Computed values

r²SCAN gives NiCu2Sn4 in C2/m a modulus of rigidity (G) of 42.3 GPa, a Young modulus of 110 GPa, a Poisson's coefficient ν of 0.30, a mass density of 8.28 g cm⁻³, a hydrostatic bulk modulus of 89.6 GPa and an elastic anisotropy (universal index) of 0.54.
r²SCAN predicts that Zr2Pd3Ag in P4mm has an absorptive part ε2 of the interband dielectric function averaged from 800 to 2500 nm of 20.
r²SCAN predicts that ScWB2 in P2/c has an EFG tensor eigenvalue Vzz for Sc of 2.53 ×10²¹ V/m², a (Vxx − Vyy)/Vzz at the Sc site of 0.34, a magnitude of e²qQ/h at the Sc site of 13.4 MHz, a highest ν_NQR(Sc) of 2.84 MHz, an EFG tensor eigenvalue Vzz for W of -8.25 ×10²¹ V/m² and a (Vxx − Vyy)/Vzz at the W site of 0.56.
r²SCAN predicts that BaLaMg6 in Amm2 has a real part ε1 of the complex permittivity for 633 nm light of -11 and an imaginary permittivity ε″ at 633 nm of 14.
r2SCAN+rVV10 predicts that Cs3AuTe2 in R-3c has an electron effective mass m* of 0.38 m0.
r²SCAN predicts that SrIr4Ga2Ge4 in I-42m has a K/μ of 1.72, a speed of longitudinal sound waves of 5.01 km/s, a transverse sound velocity of 2.87 km/s, a Debye-averaged speed of sound of 3.19 km/s, a Debye temperature TD of 361 K and a lower limit of lattice thermal conductivity of 0.87 W/m-K.
r²SCAN predicts that Co2NiAl4 in R-3m has a σ_abs/V for a small spherical nanoparticle in water at λ = 400–700 nm of 23 μm²/μm³ and a σ_abs/V for a small spherical nanoparticle in water at λ = 700–1350 nm of 5.0 μm²/μm³.
r2SCAN+rVV10 predicts that Na2PaUSe4 in P2/m has a formation enthalpy of -1.5 eV atom⁻¹.
r²SCAN gives GdPt2InSi in P4/nmm a magnitude of e²qQ/h at the In site of 98.5 MHz, a highest ν_NQR(In) of 16.4 MHz, an EFG tensor eigenvalue Vzz for Si of -1.85 ×10²¹ V/m² and a (Vxx − Vyy)/Vzz at the Si site of 0.00.
r²SCAN gives Gd2GeB2O8 in Pbcn a magnetic moment per atom of 0.0 Bohr magnetons per atom.
r2SCAN+rVV10 predicts that Ba4IrI2Br in P2/m has a NN Ba–Ir separation of 2.90 angstrom, a NN Ba–Br separation of 3.31 angstrom and a NN Ba–I separation of 3.49 angstrom.
r²SCAN predicts that Sc6SiSe2S3 in C2/m has a wavelength of the reflectance dip of 670 nm and a minimum reflectance of the dip of 23 %.
HSE06 predicts that Fe2PtCl8 in C2/m has a calculated direct gap Eg^dir of 2.95 eV and a calculated Eg (with SOC) of 2.70 eV.
r²SCAN predicts that Zn4Ga9Al11 in Cmmm has a volume of 17 Å3/atom.
HSE06 gives Ca2NiRhO6 in P21/c a calculated electronic band gap of 1.1 eV.
r2SCAN+rVV10 gives Al(C4O4)(OH)·3H2O in P-1 an electron mass 10° off the [1−11] direction of 17 m0 and an electron mass 15° off the [011] direction of 25 m0.
r2SCAN+rVV10 predicts that BaSr3Ir in Cmcm has a N(EF) including spin-orbit coupling of 0.63 per eV per atom.
r²SCAN gives Sc2PdSi3 in Cm a formation enthalpy of -0.8 eV atom⁻¹.
r²SCAN gives AgScPaS4 in Imma a me* (DOS) of 0.48 m0, a CB effective density of states at room temperature of 8.3e+18 cm^-3, an energy offset of the next same-spin conduction band of 0.05 eV, an effective hole mass for density of states calculations of 20 m0, a valence band effective density of states Nv at room temperature of 2.3e+21 cm^-3 and a VB1–VB2 splitting in the spin channel of the VBM of 0.00 eV.
r²SCAN gives Y6PtP2S3 in C2/m (remark: metallic, and in good metals electrons carry most of the heat) a K/μ of 1.71, a speed of longitudinal sound waves of 5.33 km/s, a transverse sound velocity of 3.06 km/s, a Debye-averaged speed of sound of 3.40 km/s, a Debye temperature TD of 359 K and a lower limit of lattice thermal conductivity of 0.80 W/m-K.
r²SCAN gives SrZn2F7 in Cmmm an average atomic basin volume of strontium from Bader analysis of 17.5 Å^3, an average atomic basin volume of zinc from Bader analysis of 7.7 Å^3 and an average atomic basin volume of fluorine from Bader analysis of 12.9 Å^3.
r²SCAN gives ScFeGa2 in Cmcm a magnetisation μ0M of 0.40 T and a P(EF) of -13 %.
r²SCAN predicts that Ho2Ni2Sn in P4/mbm has an imaginary dielectric function ε2 (interband only) at 0.5 eV of 52, an imaginary dielectric function ε2 (interband only) at 0.75 eV of 59, an imaginary dielectric function ε2 (interband only) at 1 eV of 29, an imaginary dielectric function ε2 (interband only) at 1.25 eV of 26, an imaginary dielectric function ε2 (interband only) at 1.5 eV of 27 and an imaginary dielectric function ε2 (interband only) at 2 eV of 19.
r²SCAN gives HoPtBi in F-43m a L* (CIELAB colour) of 75, an a* of 1, a b* value of -4 and a CIE 1976 a,b chroma of 4.
r²SCAN predicts that NbPd6Sb in P4/mmm has a L* (CIELAB colour) of 82, an a* of 0.00, a b* value of 3 and a CIE 1976 a,b chroma of 3.
r2SCAN+U+rVV10 shifted to the HSE06 gap gives KLiFe2Cl8 in C2/m a refractive index at 589 nm in a direction 13° from the a axis of 1.80, a refractive index along the b axis at 589 nm of 1.81 and a refractive index at 589 nm at 20° to the c axis of 1.85.
r²SCAN predicts that Ba2Sn7 in R-3m has an imaginary dielectric function ε2 (interband only) at 3 eV of 10 and an imaginary dielectric function ε2 (interband only) at 5 eV of 3.6.
r2SCAN shifted to the HSE06 gap gives YbGeF7 in P21 a static refractive index n(0) of 1.41, an electronic dielectric constant of 1.99, a real part of the complex refractive index at 589 nm of 1.41, a long-wavelength birefringence of 0.014, a double refraction for 589 nm light of 0.014 and an Abbe number Vd of 150.
r2SCAN+rVV10 gives La3ZnGaSe7 in P63 a pressure derivative of the band gap of -77.9 meV/GPa, a calculated volume deformation potential of the band gap aV of 4.10 eV, a calculated hydrostatic deformation potential of the lowest direct gap (dE/d ln V) of 2.01 eV and a hydrostatic bulk modulus of 52.6 GPa.
r2SCAN+SOC gives RbK2Pb2F7 in C2/m a valence-band spin-splitting energy of 0.00 meV, a valence-band spin-splitting constant of 0.00 eV Å, a conduction-band spin splitting of 0.00 meV and a coefficient α of the linear-in-k spin splitting in the conduction band of 0.00 eV Å.
r²SCAN predicts that SrCa8Mg4 in I4/mmm has a density of electronic states at εF of 0.86 per eV per atom.
r2SCAN+rVV10 predicts that K2GaAs2 in P21/c has an occupation n_3p per K atom of 6.0, a band center ε_3p − E_VBM of occupied K states of -14.47 eV, an occupation n_4s per Ga atom of 1.1, a band center ε_4s − E_VBM of occupied Ga states of -6.73 eV, an occupation n_4p per Ga atom of 2.0 and an occupation n_4s per As atom of 1.6.